Computed values

1. LuOs2Si2 (I4/mmm), (110) single crystal, in-plane transport perpendicular to [1-11], fully diffuse surface scattering (p = 0): r2SCAN + a Boltzmann size-effect model (remark: not checked against measurements; its bulk resistivity comes from a calculation that missed its lab check) ρ_film (5 nm, 295 K) 28.5 uOhm cm, ρ_film (10 nm, 295 K) 24.5 uOhm cm, ρ_film (20 nm, 295 K) 22.4 uOhm cm
2. LuRu (Pm-3m), (001) single crystal, in-plane transport perpendicular to [100], fully diffuse surface scattering (p = 0): r2SCAN + a Boltzmann size-effect model (remark: not checked against measurements; its bulk resistivity comes from a calculation that missed its lab check) ρ_film (5 nm, 295 K) 11.4 uOhm cm, ρ_film (10 nm, 295 K) 9.24 uOhm cm, ρ_film (20 nm, 295 K) 8.08 uOhm cm